[r²SCAN] CaAgAu₄ [F-43m, #216]: mean Bader atomic volume of calcium = 13.4 Å³, mean Bader atomic volume of silver = 21.1 Å³, mean Bader atomic volume of gold = 21.1 Å³
[r²SCAN] Ba₃Ag₃In₈ [C2/m, #12]: mean Bader atomic volume of barium = 27.7 Å³, mean Bader atomic volume of silver = 26.0 Å³, mean Bader atomic volume of indium = 28.4 Å³
[r2SCAN+rVV10] CsAg₂TaS₄ [Ama2, #40]: mean Bader atomic volume of cesium = 39.3 Å³, mean Bader atomic volume of silver = 22.2 Å³, mean Bader atomic volume of tantalum = 13.7 Å³, mean Bader atomic volume of sulfur = 31.9 Å³
[r²SCAN] TiCuAl₂ [P4/mmm, #123]: mean Bader atomic volume of titanium = 13.0 Å³, mean Bader atomic volume of copper = 18.1 Å³, mean Bader atomic volume of aluminum = 13.4 Å³
[r2SCAN+rVV10] AlSb2S4Br [C2/m]: mean Bader atomic volume of aluminum = 4.8 Å³, mean Bader atomic volume of antimony = 20.8 Å³, mean Bader atomic volume of sulfur = 26.3 Å³, mean Bader atomic volume of bromine = 32.6 Å³
[r²SCAN] V₅CoIr₄ [P4/mmm, #123]: mean Bader atomic volume of vanadium = 9.3 Å³, mean Bader atomic volume of cobalt = 13.6 Å³, mean Bader atomic volume of iridium = 18.4 Å³
[r²SCAN] ScZrNiRu [Pmmm]: mean Bader atomic volume of scandium = 10.3 Å³, mean Bader atomic volume of zirconium = 13.8 Å³, mean Bader atomic volume of nickel = 18.6 Å³, mean Bader atomic volume of ruthenium = 23.0 Å³
[r²SCAN] Mo3Al4Si2 [C2]: mean Bader atomic volume of molybdenum = 21.2 Å³, mean Bader atomic volume of aluminum = 8.1 Å³, mean Bader atomic volume of silicon = 17.1 Å³
[r²SCAN] MnRh₃Pt [P2₁/m, #11]: mean Bader atomic volume of manganese = 10.0 Å³, mean Bader atomic volume of rhodium = 14.4 Å³, mean Bader atomic volume of platinum = 17.0 Å³
[r2SCAN+rVV10] Cs2Cu2HfSe4 [C222]: mean Bader atomic volume of cesium = 35.3 Å³, mean Bader atomic volume of copper = 15.7 Å³, mean Bader atomic volume of hafnium = 14.6 Å³, mean Bader atomic volume of selenium = 33.5 Å³
[r2SCAN+U+rVV10] CsCo₂PdBr₈ [R-3, #148]: mean Bader atomic volume of cesium = 38.1 Å³, mean Bader atomic volume of cobalt = 13.8 Å³, mean Bader atomic volume of palladium = 15.5 Å³, mean Bader atomic volume of bromine = 33.9 Å³
[r2SCAN+rVV10] BaSrPdIn [R3m]: mean Bader atomic volume of barium = 43.8 Å³, mean Bader atomic volume of strontium = 38.4 Å³, mean Bader atomic volume of palladium = 34.4 Å³, mean Bader atomic volume of indium = 38.5 Å³
[r²SCAN] Pd₅SnBi [P4/mmm, #123]: mean Bader atomic volume of palladium = 17.6 Å³, mean Bader atomic volume of tin = 15.6 Å³, mean Bader atomic volume of bismuth = 22.6 Å³
[r²SCAN] Y₅Ir₄Sn [P4/mmm, #123]: mean Bader atomic volume of yttrium = 14.4 Å³, mean Bader atomic volume of iridium = 26.8 Å³, mean Bader atomic volume of tin = 34.0 Å³
[r²SCAN] Mg₃Ni₂Ge₂ [Pbcm, #57]: mean Bader atomic volume of magnesium = 6.4 Å³, mean Bader atomic volume of nickel = 20.2 Å³, mean Bader atomic volume of germanium = 26.7 Å³
[r²SCAN] ZrTa4Ir5 [P4/mmm]: mean Bader atomic volume of zirconium = 12.9 Å³, mean Bader atomic volume of tantalum = 12.8 Å³, mean Bader atomic volume of iridium = 19.5 Å³
[r²SCAN] Y₂AgAu₆ [C2/m, #12]: mean Bader atomic volume of yttrium = 13.9 Å³, mean Bader atomic volume of silver = 17.9 Å³, mean Bader atomic volume of gold = 22.4 Å³
[r²SCAN] CuBS₂ [P2₁, #4]: mean Bader atomic volume of copper = 13.0 Å³, mean Bader atomic volume of boron = 4.3 Å³, mean Bader atomic volume of sulfur = 22.9 Å³
[r²SCAN] Co3RhIr4 [Pmma]: mean Bader atomic volume of cobalt = 9.6 Å³, mean Bader atomic volume of rhodium = 13.1 Å³, mean Bader atomic volume of iridium = 15.7 Å³
[r2SCAN+rVV10] KNa₃Pa₂Se₆ [C2/m, #12]: mean Bader atomic volume of potassium = 19.5 Å³, mean Bader atomic volume of sodium = 10.1 Å³, mean Bader atomic volume of protactinium = 21.8 Å³, mean Bader atomic volume of selenium = 39.4 Å³
[r2SCAN+rVV10] LaYTe₂ [R-3m, #166]: mean Bader atomic volume of lanthanum = 24.9 Å³, mean Bader atomic volume of yttrium = 17.2 Å³, mean Bader atomic volume of tellurium = 41.4 Å³
[r²SCAN] Pt₁₄CuIn [Amm2, #38]: mean Bader atomic volume of platinum = 15.9 Å³, mean Bader atomic volume of copper = 10.6 Å³, mean Bader atomic volume of indium = 12.6 Å³
[r²SCAN] AgInS₂ (silver indium disulfide) [Pna2₁, #33]: mean Bader atomic volume of silver = 22.8 Å³, mean Bader atomic volume of indium = 19.0 Å³, mean Bader atomic volume of sulfur = 28.4 Å³
[r²SCAN] PtO(PO₄) [C2/c, #15]: mean Bader atomic volume of platinum = 11.7 Å³, mean Bader atomic volume of phosphorus = 2.8 Å³, mean Bader atomic volume of oxygen = 13.1 Å³